{"formula": "prereaction complex for Hf(CH3CH2NCH3)4(g) + SiH3OH(g) → Hf(CH3CH2NCH3)3(OSiH3)(g) + CH3CH2NHCH3(g)", "case": "singlet; second reactant: a molecular model of a lone silanol, in its smallest model; surface modeled: silica", "xc": "ωB97X-D3(BJ)", "entropy minus the summed entropies of the isolated reactants, all at 1 bar and 298 K [J/(mol K)]": -211.4, "internuclear distance R(N–Si) of the additional bond between the two reactant fragments [angstrom]": 2.00, "N-Si Mayer bond order (extra bond between the reactants)": 0.60, "Hirshfeld fragment charge (first reactant) [e]": 0.13}
{"formula": "reactant complex of the gas-phase abstraction Ir(EtCp)(cod) + H → Ir(cyclo[C(CHCH3)CHCHCHCH])(cod) + H2", "case": "doublet; cod: 1,5-cyclooctadiene", "xc": "ωB97X-D3(BJ)", "entropy minus the summed entropies of the isolated reactants, all at 1 bar and 298 K [J/(mol K)]": -66.9, "Hirshfeld fragment charge (first reactant) [e]": -0.02, "α minus β electron population on the first reactant's atoms": 0.03}
{"formula": "reactant complex of the gas-phase reaction Si(CH3)3(OCH3) + Si(OH)3(Si(OH)3) → Si(CH3)3(Si(OH)3) + Si(OH)3(OCH3)", "case": "singlet; second reactant: a molecular model of an oxygen vacancy, which is an Si-Si bond; surface modeled: silica", "xc": "ωB97X-D3(BJ)", "entropy minus the summed entropies of the isolated reactants, all at 1 bar and 298 K [J/(mol K)]": -184.6, "Hirshfeld fragment charge (first reactant) [e]": 0.15}
{"formula": "product complex for the gas-phase silylation reaction GaF3 + Si2H6 → Ga(SiH3)F2 + SiH3F", "case": "spin multiplicity 1", "xc": "ωB97X-D3(BJ)", "entropy minus the summed entropies of the isolated reactants, all at 1 bar and 298 K [J/(mol K)]": -124.9, "Hirshfeld fragment charge (first reactant) [e]": -0.28}